* OH-terminated α-cristobalite SiO₂(101) with 4.9 single Si-OH groups per nm², band of the O-H stretch of hydrogen-bonded OH bonded to Si (one mode per cell) at the reacting site after the step O-HfCl3* + H2O → O-HfCl2(OH)* + HCl (earlier: HfCl4 binds at O-H and loses Cl as HCl), cell area 1.6 nm²: r2SCAN+rVV10 (remark: the product may have lower forms) average length of the stretching bonds 0.979 Å, Cartesian IFC between the bonded atoms in the bond direction 40.9 eV/Å², H···O H-bond distance 1.76 Å
* 2×1-reconstructed (100) face of silicon with each row consisting of identically oriented OH–Si–Si–H dimers, band of the antisymmetric C-H stretch of CH2 bonded to C and N (the lower in wavenumber of 2 such; one mode per cell) at the reacting site after the step O-H* + Hf(NEtMe)4 → O-Hf(NEtMe)3* + HNEtMe, cell area 1.2 nm²: r2SCAN+rVV10 (remark: the product may have lower forms) average length of the stretching bonds 1.104 Å, Cartesian IFC between the bonded atoms in the bond direction 26.6 eV/Å²
* β-Si₃N₄(0001) (NH₂: 6.0 nm⁻², NH: 6.0 nm⁻²), band of the symmetric C-H stretch of CH3 bonded to N (mixed with the C-H stretch of CH2 bonded to C and N; one mode per cell) at the reacting site after the step N-H* + Hf(NEtMe)4 → N-Hf(NEtMe)3* + HNEtMe, cell area 1.5 nm²: r2SCAN+rVV10 (remark: the product may have lower forms) average length of the stretching bonds 1.103 Å, Cartesian IFC between the bonded atoms in the bond direction 26.8 eV/Å², share of the assigned vibration in the band 78 %
* otherwise hydrogen-terminated Ge(110) surface, band of the Si-Si stretch of SiH3 bonded to Si (mixed with the Ge-Si stretch of SiH2 bonded to Ge and Si; one mode per cell) at the reacting site after the step Si2H6(g) → Si2H5* + H* (at two bonded surface atoms (bare Ge and bare Ge)), cell area 1.4 nm²: rev-vdW-DF2 (remark: the product may have lower forms) average length of the stretching bonds 2.351 Å
* (NH₂ + H)/AlN(101̄0) at full coverage (one NH₂ atop each surface Al, one H atop each surface N), band of the symmetric N-H stretch of weakly hydrogen-bonded NH2 bonded to Al and Hf (one mode per cell) at the reacting site after the step N-H* + Hf(NMe2)4 → N-Hf(NMe2)3* + HNMe2, cell area 0.9 nm²: rev-vdW-DF2 (remark: the product may have lower forms) average length of the stretching bonds 1.033 Å
* bare Mo(110), band of the Ti-Cl stretch of Cl bonded to Mo and Ti (one mode per cell) at the reacting site after the step TiCl4 → TiCl3* + Cl*, 1.1 nm² cell: DFT-PBEsol (remark: the product may have lower forms) average length of the stretching bonds 2.309 Å
* TiN(111), with a full layer of O in the places of the next N, band of the symmetric Ti-O stretch of O bonded to three Ti (the highest in wavenumber of 3 such; one mode per cell), cell area 0.9 nm²: rev-vdW-DF2 (remark: an idealized termination) average length of the stretching bonds 1.963 Å
* hydroxyl-terminated α-Al₂O₃(0001) (15.3 μ-OH/nm²), band of the O-H stretch of OH bonded to two Al (the higher in wavenumber of 2 such; 2 modes per cell) at the reacting site before the step O-H* + MoOCl4 → O-MoOCl3* + HCl, cell area 1.4 nm²: DFT-PBEsol average length of the stretching bonds 0.968 Å
* clean Si0.5Ge0.5(001)-2×1, band of the Si-H stretch of SiH bonded to two Ge and Si (one mode per cell) at the reacting site after the step GeH4(g) → GeH3* + H* (at the two atoms of one dimer (bare Si and bare Si)), cell area 2.5 nm²: r2SCAN+rVV10 (remark: the product may have lower forms) average length of the stretching bonds 1.493 Å, Cartesian IFC between the bonded atoms in the bond direction 16.1 eV/Å²
* hydroxylated monoclinic HfO₂(1̄11) with terminal and bridging OH densities of 2.3 and 2.3 nm⁻² respectively, band of the O-H stretch of hydrogen-bonded OH bonded to two Hf (one mode per cell) at the reacting site after the step O-H* + HfBr4 → O-HfBr3* + HBr, cell area 1.3 nm²: rev-vdW-DF2 (remark: the product may have lower forms) average length of the stretching bonds 1.016 Å
* clean Ru(0001), band of the symmetric Ru-O stretch of O bonded to three Ru (2 modes per cell) at the reacting site after the step O2 → O* + O* (O2 dissociates at its O-O bond), cell area 1.0 nm²: r2SCAN+rVV10 (remark: the product may have lower forms) average length of the stretching bonds 1.993 Å, Cartesian IFC between the bonded atoms in the bond direction 9.7 eV/Å²